Within r²SCAN, zinc blende BeS [F$\bar{4}$3m] is found to have a volume per atom of 14.4 Å³ per atom. triclinic KAgC$_2$O$_5$ [P1] was studied in the Bethe-Salpeter equation (on r²SCAN's bands), where its BSE-calculated electron–hole binding energy of the lowest-lying spin-singlet exciton equals 1.603 eV, its energy difference ΔE between the first non-dark singlet state and the lowest singlet state equals 0.000 meV and its E(S$_1$) − E(T$_1$) equals 352.9 meV. Within r²SCAN+rVV10, orthorhombic NaNi$_2$TeO$_6$ [Ama2] is found to have a largest atom-resolved magnetic moment of 1.62 μ_B, a saturation magnetisation μ_0M_s of 0.00 T and an E(lowest non-FM order) − E(FM) of -4 meV per magnetic atom. Within r²SCAN+rVV10, triclinic NbTe$_2$I$_2$ [P$\bar{1}$] (non-spin-polarized) is found to have a volume per atom of 33.5 Å³ per atom. tetragonal NaCl [I4/mmm] was studied in r²SCAN, where its enthalpy of formation equals -2.02 eV per atom. In the lab, NaCl (phase not stated) shows a formation enthalpy of -411.15 kJ/mol (from reaction enthalpies via Hess's law). LiMnN [F-43m] was studied in PBE, where its net magnetization equals 0.00 μB/atom. Within PBE, BaPdGe3 [I4mm] is found to have a volume per atom of 22.3 Å³ per atom. K2LiLaBi2 [P-4m2] was studied in r²SCAN+rVV10, where its crystallographic density D$_x$ equals 4.69 g/cc, its energy relative to competing phases equals 49 meV atom⁻¹ and its cohesive energy (E$_{coh}$) equals 2.89 eV per atom.